Calculations on an O atom (neighbours Ga at 1.82 Å (which has 4 O), Ga at 1.86 Å (3 O), Zn at 2.00 Å (4 O); 2.72 Å from the defect) at an O vacancy (charge +1; the missing O was bonded to 2 Ga and 1 Zn; nearest metals Ga at 1.9 Å, Zn at 2.3 Å, Ga at 2.4 Å, Ga at 2.9 Å and Ga at 3.3 Å) in gallium zinc oxide (amorphous, 2 Ga per 1 Zn) with r²SCAN (remark: a learned potential made the glass; this form is never the stable one in HSE06) yield a l = 0 component of the spin population in the atom's PAW augmentation sphere of 0.008 electrons and a p-orbital spin population in the atom's PAW sphere of 0.063 electrons.